Calculated properties

Calculations on Cu2CdSnTe2Se2 (C2) (temperature: 300) with r²SCAN yield a proportion of heat-carrying phonon scattering due to four-phonon interactions in an r2SCAN BTE calculation at 300 K of 15.3 % and a MFP below which phonons contribute 50% of κ_lat at 300 K (r²SCAN, BTE) of 120.4 nm.
Calculations on orthorhombic Au2BaSe4Si (I222, #23) with HSE06 with spin-orbit coupling where it matters, at 300 K yield a conduction-band DOS effective mass from HSE06 of 0.28 m0.
With r²SCAN, we obtain for hexagonal N2Ti3Zn (P63/mmc, #194) a mass per unit volume of 5.53 g/cm³, an energy relative to competing phases of 43 meV per atom, a cohesive energy (E_coh) of 5.58 eV per atom and a DOS(EF) of 0.38 per eV per atom.
Calculations on rhombohedral As3Pb2Sn2 (R-3m, #166) with r²SCAN yield a transport spin polarisation Pt (negative for minority spin) of 0.00 %, a smallest principal value of the plasma frequency tensor of 3.21 eV, a maximum plasma frequency over all directions of 4.08 eV, a ρλ figure of merit of 26.4 10⁻¹⁶ Ω m², a minimum ρλ over the transport axes of 23.4 10⁻¹⁶ Ω m² and a ρλ figure of merit along the least favorable axis of 35.1 10⁻¹⁶ Ω m².
Calculations on orthorhombic Fe2Sc3Si3 (Cmcm, #63) with PBEsol yield a heat of formation of -0.82 eV per atom.
Calculations on monoclinic NbO5Sb (Cc, #9) with r²SCAN yield a mass per unit volume of 4.76 g/cm³, an energy relative to competing phases of 170 meV per atom and a cohesive energy (E_coh) of 5.32 eV per atom.
Calculations on usovite-type Ba2CaCuF14V2 with r2SCAN+U (remark: the magnetic order is undecided) yield a total magnetic moment per atom of 0.15 μB/atom.
With r²SCAN, we obtain for the (2 1 0) facet of orthorhombic GeNiTa (Pnma, #62) (spin polarization neglected) a work function φ of 4.60 eV.